Simulation summary

monoclinic AlGa₂PAs₂ (space group Pm, monoclinic), +1% biaxial strain in the (001) plane
functional: PBE+D3(BJ)
mean electron mass: 0.17 electron masses